Computed values

When an O atom (bonded to 2 In and 2 Zn; 3.64 Å from the defect) (the lower in coupling of 2 such) at an O vacancy with one H 3.2 Å away (charge -1; as H on metal; the missing O was bonded to 1 In, 1 Ga and 1 Zn; the metals nearest to the vacant site are In at 1.7 Å, In at 2.0 Å, In at 2.3 Å, Zn at 2.3 Å and Zn at 3.7 Å) in a-In–Ga–Zn–O with cation ratio In:Ga:Zn = 5:1:6 is calculated with LAK on r2SCAN geometries (remark: such values missed their lab check; a learned potential made the glass; the structure isn't a minimum in HSE06; metals trap two of the electrons, and in HSE06 such forms are almost never as stable as charge +1), the ¹⁷O NMR quadrupolar coupling parameter C_Q is -3.16 MHz.
When the reaction Pb* + 2 F* + 2 Al(CH3)3(g) → Pb vacancy + Pb(CH3)2(g) + 2 AlF(CH3)2(g) at a top Pb atom (originally bonded to 7 F) on β-PbF₂ (111) surface (1.35 nm² surface cell) is calculated with r2SCAN+rVV10 (remark: this method missed its lab check on which materials etch; may include a rearrangement of the surface; the vacancy's form may be peculiar to r2SCAN+rVV10), the overall reaction energy per removed atom is 1.61 eV.
We ran PBEsol on HSE06 geometries on a pair made of yttrium substituting for hafnium and yttrium substituting for hafnium in monoclinic HfO₂ (charge -1, spin 1/2, about C1 symmetry, nucleus: O with 2 Hf at 2.00 to 2.09 Å and 1 Y at 2.17 Å, 2.82 Å from the atom with the most spin) (remark: a lower, rearranged state exists) and found that its isotropic part of the ¹⁷O hyperfine tensor is -4.37 MHz, its anisotropic ¹⁷O hyperfine coupling constant b (A∥ = a + 2b) is -7.83 MHz, its ¹⁷O NQCC is 1.53 MHz and its local spin population from Voronoi analysis is 0.050 electrons.
When an O atom (bonded to 3 Ga; 3.41 Å from the defect) at an O vacancy holding one H (charge -1; as H on metal; the missing O was bonded to 3 Ga; nearest metals Ga at 1.4 Å, Ga at 1.5 Å, Ga at 2.6 Å, Ga at 2.8 Å and Ga at 3.4 Å) in amorphous Ga₂O₃ is calculated with LAK on r2SCAN geometries (remark: such values missed their lab check; a learned potential made the glass; the structure isn't a minimum in HSE06; metals trap two of the electrons), the ¹⁷O NMR quadrupolar coupling parameter C_Q is 5.83 MHz.
We ran HSE06+D3(BJ) on a tungsten vacancy close to the a-HfO₂/ML-WSe₂ interface (interface 1, 3.2 Å into the single-layer WSe₂, bonded to 6 Se) (remark: one site in one model; the carrier is trapped on other atoms nearby; the defect moves or rebonds away from this site; this method missed its lab check) and found that its effective U for charge state +1 is 0.47 eV, its effective U for charge state 0 is -0.26 eV and its effective U for charge state -1 is 0.32 eV.
We ran r²SCAN on tin substituting for magnesium in Zn₇MgSe₈ [F4̄3m] (ordered phase of the alloy) and found that its Q_Bader(Sn), q = +2 is 1.31 e, its Q_Bader(Sn), q = +1 is 1.08 e and its Q_Bader(Sn), q = 0 is 0.91 e.
We ran r2SCAN+rVV10 on the 7-cation-layer free-standing (0001) slab of hexagonal wurtzite AlN (P63mc) (2 × 2, OH⁻ and H⁺ adsorbed on the positive and negative faces respectively, 3 of each per cell, 1 Ga for Al per 33 Å² cell in the middle layers) (remark: not checked against measurements) and found that its site-averaged gallium effective coordination number is 4.0, its average bond length around gallium is 1.942 Å, its mean Ga Bader charge is 1.61 e and its average bond vector change in regions remote from the dopants is 0.00 Å.
When the bond-breaking step that turns adsorbed CH₄ into adsorbed CH₃ plus hydrogen adatom on Si/Ti-terminated Ti₅Si₃(0001) is calculated with harmonic transition-state theory on RPBE//rev-vdW-DF2 (remark: the program warned about an electronic state), the log10 of the reverse rate constant in s⁻¹ at 300 °C, per site at unit coverages is -5.9 and the common logarithm of the reaction probability per molecule striking the surface from the gas at 300 °C is -10.0.
We ran r2SCAN+rVV10 with HSE06 band edges on copper substituting for molybdenum in 2H-MoTe₂ (remark: a charge may not be stable; this method missed its lab check on levels) and found that its zero-phonon line (ZPL) for hole capture at q = -1 is 0.73 eV, its structural relaxation energy after a defect of charge -1 captures a hole is 0.05 eV and its photoluminescence linewidth at 300 K for recombination of a valence-band hole with the defect in charge state -1 is 0.12 eV.
When an ordered monolayer of the thiol C11H25NS (R-SH → RS* + ½ H2, R = 11-aminoundecyl) on bare Rh(111) (5.36 molecules per nm², 1 per cell) is calculated with BEEF-vdW on rev-vdW-DF2 geometries (remark: not checked against measurements), the SAM formation energy per molecule vs the unfunctionalized surface and gas-phase precursor (negative if exothermic) is -2.31 eV and the bare-substrate work function is 5.36 eV.
We ran DD-r2SCAN on Si on C's site next to Ti on Si's site in 4H-SiC [P63mc] (in its lowest form at each charge) (remark: not checked against measurements) and found that its relaxation volume for q = -1, E_F at the VBM is 20.3 Å³, its relaxation volume in charge state -1 with the Fermi level at the conduction band minimum is 19.8 Å³, its linear strain dependence of the formation energy under in-plane biaxial tension on (001), defect charge -1, Fermi level pinned at the valence band edge is -639 meV/%, its rate of change of the formation energy with uniaxial-stress tensile strain along [100], q = -1, Fermi energy at the valence band edge, lowest value over orientations is -258 meV/% and its formation energy change per unit tensile strain under [100] uniaxial stress, highest value over orientations, q = -1, E_F at the valence band maximum is -249 meV/%.
We ran r²SCAN on sodium diffusion by exchange with a vacancy in TaB₂ [P6/mmm] (Ta-site substitutional–vacancy pair, vacancy also on the Ta site) (remark: not checked against measurements; the ideal crystal is unstable in this method; a structure wasn't relaxed in its final electronic state; activation energies built on it missed their lab check) and found that its activation energy for migration within the (001) plane is 6.66 eV, its E_m (3D), upper bound is 8.78 eV and its highest saddle-point energy for solute jumps, relative to the most stable solute–vacancy pair is 3.48 eV.
When a single Zn adatom on bare ZrN(100) (unreacted with the surface) is calculated with r2SCAN+rVV10 (remark: this method missed its lab check), the adatom binding energy E_b, free-atom reference (positive = bound) is 0.93 eV.
We ran r2SCAN + one-dimensional multiphonon theory with HSE06 coupling on chlorine substituting for oxygen in α-Al₂O₃ (total spin moment of 1 μB in the 0 charge state and 0 μB in the -1 charge state) (remark: one charge is never the lowest (negative U); such values missed their lab check badly, and real capture can be far faster) and found that its electron capture cross section by direct multiphonon emission at 300 K for the defect in charge state 0 is 9.8e-16 cm².
When a single Sb adatom at an A step (with a square microfacet) of Ir(111) is calculated with transition-state theory on r2SCAN+rVV10 (remark: this method missed its lab check on barriers), the periphery-diffusion hopping rate per path along the foot of the step at 25 °C is 0.79 s⁻¹, the periphery-diffusion hopping rate per path along the foot of the step at 100 °C is 270 s⁻¹, the periphery-diffusion hopping rate per path along the foot of the step at 250 °C is 200000 s⁻¹ and the periphery-diffusion hopping rate per path along the foot of the step at 400 °C is 8.1e+06 s⁻¹.
When a bilayer of ZrSSe (Se-Zr-S from the bottom) on ZrSSe (S-Zr-Se from the bottom) sliding from AbC AcB to AbC BaC stacking (sites lettered from the bottom, anions in capitals) is calculated with DFT-LDA (remark: not checked against measurements; the LDA lacks long-range dispersion), the interlayer adhesion energy is 12.62 meV Å⁻².